amorphous InGaZnO4 (a-InGaZnO4), Ga atom (bonded to 4 O; 3.80 Å from the defect) at an O vacancy (charge +2; the missing O was bonded to 2 Ga and 1 Zn; nearest metals Ga at 1.6 Å, Zn at 1.9 Å, Zn at 2.5 Å, Ga at 2.8 Å and Zn at 3.1 Å); r2SCAN (remark: such values missed their lab check; a learned potential made the glass; includes a lasting rearrangement of the glass); C_Q(⁷¹Ga): 14.6 MHz; EFG asymmetry parameter η: 0.51
a-Ga-Zn-O (cation ratio Ga:Zn = 5:1), Ga atom (bonded to 4 O; 3.54 Å from the defect) at an O vacancy (charge +2; the missing O was bonded to 3 Ga; nearest metals Ga at 2.3 Å, Ga at 2.3 Å, Ga at 2.6 Å, Ga at 2.8 Å and Ga at 3.5 Å); r2SCAN (remark: such values missed their lab check; a learned potential made the glass); C_Q(⁷¹Ga): -16.0 MHz; EFG asymmetry parameter η: 0.43
amorphous In-Ga-Zn oxide (In:Ga:Zn = 3:1:2), Ga atom (bonded to 4 O; to 5 O without the defect; 2.21 Å from the defect) at an O vacancy (charge 0; the missing O was bonded to 1 In, 2 Ga and 1 Zn; nearest metals In at 1.7 Å, Ga at 2.0 Å, Zn at 2.1 Å, Ga at 2.2 Å and In at 3.7 Å); HSE06 on r2SCAN geometries (remark: such values missed their lab check; a learned potential made the glass; it may ionize in a larger cell; the sign means little, as η is near 1); C_Q(⁷¹Ga): -19.9 MHz
a-InGaZnO (In:Ga:Zn = 1:1:2), Ga atom (bonded to 5 O at 1.93 to 1.99 Å), quenched structure 6, no defects; LAK on r2SCAN geometries (remark: such values missed their lab check; a learned potential made the glass); C_Q(⁷¹Ga): 11.3 MHz
amorphous In-Ga-Zn oxide (In:Ga:Zn = 1:4:1), Ga atom (bonded to 5 O; 3.69 Å from the defect) at interstitial H (charge +1; as a hydroxyl; nearest metals Ga at 2.4 Å, Ga at 2.6 Å, In at 2.6 Å, Ga at 2.8 Å and Ga at 2.9 Å); LAK on r2SCAN geometries (remark: such values missed their lab check; a learned potential made the glass; includes a lasting rearrangement of the glass); C_Q(⁷¹Ga): -21.0 MHz
amorphous Ga2O3 (a-Ga2O3), Ga atom (bonded to 4 O at 1.81 to 1.90 Å), quenched structure 3, no defects; r2SCAN (remark: such values missed their lab check; a learned potential made the glass); C_Q(⁷¹Ga): -21.6 MHz; EFG asymmetry parameter η: 0.32
a-Ga-Zn-O (cation ratio Ga:Zn = 2:1), Ga atom (bonded to 4 O; 3.32 Å from the defect) at an O vacancy holding one H (charge +1; as H on metal; the missing O was bonded to 2 Ga and 2 Zn; nearest metals Ga at 1.8 Å, Zn at 2.1 Å, Ga at 2.4 Å, Zn at 2.6 Å and Ga at 3.4 Å); HSE06 on r2SCAN geometries (remark: such values missed their lab check; a learned potential made the glass); C_Q(⁷¹Ga): 6.8 MHz
a-In-Ga-O (cation ratio In:Ga = 1:1), Ga atom (bonded to 4 O at 1.82 to 1.88 Å) (the higher in coupling of 2 such), quenched structure 3, no defects; LAK on r2SCAN geometries (remark: such values missed their lab check; a learned potential made the glass); C_Q(⁷¹Ga): 7.6 MHz
a-InGaZnO (In:Ga:Zn = 1:3:6), Ga atom (bonded to 5 O at 1.88 to 2.10 Å), quenched structure 2, no defects; r2SCAN (remark: such values missed their lab check; a learned potential made the glass; the sign means little, as η is near 1); C_Q(⁷¹Ga): -19.3 MHz; EFG asymmetry parameter η: 0.91
a-InGaZnO (In:Ga:Zn = 1:1:4), Ga atom (bonded to 4 O; 3.85 Å from the defect) at an O vacancy (charge 0; the missing O was bonded to 1 In and 3 Zn; nearest metals Zn at 1.5 Å, Zn at 1.7 Å, In at 1.9 Å, Zn at 2.5 Å and Zn at 3.6 Å); LAK on r2SCAN geometries (remark: such values missed their lab check; a learned potential made the glass); C_Q(⁷¹Ga): -16.2 MHz
a-InGaZnO (In:Ga:Zn = 3:1:1), Ga atom (bonded to 5 O; 3.70 Å from the defect) at interstitial H (charge -1; as H on metal; nearest metals Zn at 1.7 Å, In at 1.9 Å, In at 3.0 Å, In at 3.3 Å and Ga at 3.4 Å); HSE06 on r2SCAN geometries (remark: such values missed their lab check; a learned potential made the glass; usually not the lowest form at this charge); C_Q(⁷¹Ga): 13.9 MHz
a-Ga-Zn-O (cation ratio Ga:Zn = 1:2), Ga atom (bonded to 4 O; 3.27 Å from the defect) at interstitial H (charge -1; as H on metal; nearest metals Zn at 1.6 Å, Zn at 1.8 Å, Ga at 2.8 Å, Ga at 2.9 Å and Ga at 3.1 Å); HSE06 on r2SCAN geometries (remark: such values missed their lab check; a learned potential made the glass; usually not the lowest form at this charge); C_Q(⁷¹Ga): 7.1 MHz
a-InGaZnO (In:Ga:Zn = 4:2:3), Ga atom (bonded to 4 O; 3.20 Å from the defect) at interstitial H (charge -1; as H on metal; nearest metals Zn at 1.7 Å, In at 2.0 Å, Zn at 2.4 Å, Ga at 3.2 Å and In at 3.2 Å); HSE06 on r2SCAN geometries (remark: such values missed their lab check; a learned potential made the glass; usually not the lowest form at this charge); C_Q(⁷¹Ga): 17.0 MHz
amorphous In-Ga-Zn oxide (In:Ga:Zn = 1:2:1), Ga atom (bonded to 5 O at 1.86 to 2.00 Å), defect-free, quenched sample 3; r2SCAN with semicore states (remark: such values missed their lab check; a learned potential made the glass); C_Q(⁷¹Ga): 15.6 MHz
a-In-Ga-O (cation ratio In:Ga = 3:1), Ga atom (bonded to 5 O at 1.82 to 2.06 Å), quenched structure 2, no defects; r2SCAN with semicore states (remark: such values missed their lab check; a learned potential made the glass); C_Q(⁷¹Ga): -18.6 MHz
amorphous In-Ga oxide (In:Ga = 1:5), Ga atom (bonded to 5 O; 3.94 Å from the defect) at interstitial H (charge -1; as H on metal; nearest metals Ga at 1.7 Å, Ga at 1.8 Å, Ga at 2.3 Å, Ga at 2.8 Å and In at 3.3 Å); r2SCAN (remark: such values missed their lab check; a learned potential made the glass; usually not the lowest form at this charge); C_Q(⁷¹Ga): 16.8 MHz; EFG asymmetry parameter η: 0.75